formula; space group; theory; result
Ba₂IrIn₆; P-3m1; DFT-r2SCAN; "CIELAB lightness 81; redness (a*) 1; b* (CIELAB color) 5; CIELAB chroma C* 5"
Ca₂Ac₃NpN₆; P-1; DFT-r2SCAN; mean atomic volume 18.0 Å³ per atom
NbO₂; I4₁/a; DFT-r2SCAN; "effective mass of holes in the a–b plane 20 mₑ; effective mass of holes in the c direction 1.5 mₑ"
La₆InGe₂S₁₄; P3; DFT-r2SCAN; "lanthanum 5d density of states at the Fermi energy per eV per lanthanum atom 0.14; lanthanum 4f density of states at the Fermi energy per eV per lanthanum atom 0.071; indium 5s density of states at the Fermi energy per eV per indium atom 0.087; indium 5p density of states at the Fermi energy per eV per indium atom 0.007; germanium 4s density of states at the Fermi energy per eV per germanium atom 0.47; germanium 4p density of states at the Fermi energy per eV per germanium atom 0.008"